{"compound": "La4Mn3AlSi4B12", "space_group": "C222", "system": "(110) surface", "method": "r2SCAN meta-GGA", "workfunction [eV]": 3.59}
{"compound": "triclinic AgHf2BO6", "space_group": "P-1", "method": "r2SCAN meta-GGA", "net magnetic moment μ [μB per atom]": 0.00}
{"compound": "rhombohedral Tb2OI2", "space_group": "R-3m", "method": "rev-vdW-DF2", "remark": "4f moments left out", "areal magnetization of an isolated monolayer [μB per nm²]": 0}
{"compound": "orthorhombic BaLu2S4", "space_group": "Pnma", "method": "r2SCAN meta-GGA", "G-modulus [GPa]": 39, "modulus of elasticity [GPa]": 98}